an isolated system of one neutral nitrogen atom and one neutral tungsten atom (lowest electronic state found, head-on collision, vs. center-of-mass energy) was studied in scalar-relativistic r2SCAN (remark: not checked against measurements), where its apsis of the collision at 300 eV equals 0.660 Å, its apsis of the collision at 1000 eV equals 0.4591 Å and its apsis of the collision at 3000 eV equals 0.3095 Å. an isolated pair of neutral Cd and In atoms (lowest electronic state found, head-on collision, by centre-of-mass energy) was studied in scalar-relativistic PBE0 (remark: not checked against measurements), where its apsis of the collision at 1 eV equals 2.286 Å, its apsis of the collision at 3 eV equals 2.070 Å, its apsis of the collision at 10 eV equals 1.788 Å, its apsis of the collision at 30 eV equals 1.521 Å, its apsis of the collision at 100 eV equals 1.236 Å and its apsis of the collision at 300 eV equals 0.975 Å. an isolated pair of neutral I and Ta atoms (lowest electronic state found, head-on collision, by centre-of-mass energy) was studied in scalar-relativistic Hartree-Fock (remark: not checked against measurements), where its apsis of the collision at 1000 eV equals 0.749 Å and its apsis of the collision at 3000 eV equals 0.551 Å. Within scalar-relativistic ωB97M-V, an isolated system of one neutral manganese atom and one neutral mercury atom (lowest electronic state found, head-on collision, vs. center-of-mass energy) (remark: not checked against measurements) is found to have an apsis of the collision at 1 eV of 2.351 Å, an apsis of the collision at 3 eV of 2.061 Å, an apsis of the collision at 10 eV of 1.740 Å, an apsis of the collision at 30 eV of 1.449 Å, an apsis of the collision at 100 eV of 1.131 Å and an apsis of the collision at 300 eV of 0.880 Å. Within scalar-relativistic MP2, an isolated system of one neutral arsenic atom and one neutral gold atom (lowest electronic state found, head-on collision, vs. center-of-mass energy) (remark: not checked against measurements) is found to have an apsis of the collision at 1000 eV of 0.685 Å and an apsis of the collision at 3000 eV of 0.505 Å. an isolated pair of neutral Cd and Te atoms (lowest electronic state found, head-on collision, by centre-of-mass energy) was studied in scalar-relativistic PBE0 (remark: not checked against measurements), where its apsis of the collision at 1 eV equals 2.108 Å, its apsis of the collision at 3 eV equals 1.976 Å, its apsis of the collision at 10 eV equals 1.756 Å, its apsis of the collision at 30 eV equals 1.511 Å, its apsis of the collision at 100 eV equals 1.233 Å and its apsis of the collision at 300 eV equals 0.990 Å. an isolated system of one neutral mercury atom and one neutral bismuth atom (lowest electronic state found, head-on collision, vs. center-of-mass energy) was studied in scalar-relativistic ωB97M-V (remark: not checked against measurements), where its apsis of the collision at 300 eV equals 1.082 Å, its apsis of the collision at 1000 eV equals 0.819 Å and its apsis of the collision at 3000 eV equals 0.611 Å. Within scalar-relativistic Hartree-Fock, an isolated pair of neutral B and V atoms (lowest electronic state found, head-on collision, by centre-of-mass energy) (remark: not checked against measurements) is found to have an apsis of the collision at 3 eV of 1.509 Å, an apsis of the collision at 10 eV of 1.178 Å, an apsis of the collision at 30 eV of 0.929 Å, an apsis of the collision at 100 eV of 0.699 Å, an apsis of the collision at 300 eV of 0.4995 Å and an apsis of the collision at 1000 eV of 0.3089 Å. an isolated system of one neutral lithium atom and one neutral bismuth atom (lowest electronic state found, head-on collision, vs. center-of-mass energy) was studied in scalar-relativistic MP2 (remark: not checked against measurements; lacks spin-orbit coupling, which matters here), where its apsis of the collision at 1 eV equals 1.915 Å, its apsis of the collision at 3 eV equals 1.721 Å, its apsis of the collision at 10 eV equals 1.389 Å, its apsis of the collision at 30 eV equals 1.090 Å and its apsis of the collision at 100 eV equals 0.807 Å. Within scalar-relativistic CCSD(T), an isolated system of one neutral krypton atom and one neutral palladium atom (lowest electronic state found, head-on collision, vs. center-of-mass energy) (remark: not checked against measurements) is found to have an apsis of the collision at 1 eV of 2.045 Å, an apsis of the collision at 3 eV of 1.876 Å, an apsis of the collision at 10 eV of 1.644 Å, an apsis of the collision at 30 eV of 1.405 Å, an apsis of the collision at 100 eV of 1.135 Å and an apsis of the collision at 300 eV of 0.905 Å. Within scalar-relativistic r2SCAN, an isolated system of one neutral calcium atom and one neutral tungsten atom (lowest electronic state found, head-on collision, vs. center-of-mass energy) (remark: not checked against measurements) is found to have an apsis of the collision at 300 eV of 0.842 Å, an apsis of the collision at 1000 eV of 0.611 Å and an apsis of the collision at 3000 eV of 0.4351 Å. Within scalar-relativistic Hartree-Fock, an isolated pair of neutral He and Ge atoms (lowest electronic state found, head-on collision, by centre-of-mass energy) (remark: not checked against measurements) is found to have an apsis of the collision at 1 eV of 1.684 Å, an apsis of the collision at 3 eV of 1.356 Å, an apsis of the collision at 10 eV of 1.060 Å, an apsis of the collision at 30 eV of 0.825 Å, an apsis of the collision at 100 eV of 0.582 Å and an apsis of the collision at 300 eV of 0.381 Å.